When Ag2BaSiS3Se in Cm is calculated with PBEsol, the V/N is 23 Å³ per atom.
When ZrSiC2 in Pmn2_1 is calculated with BEEF-vdW, the V/N is 12 Å³ per atom.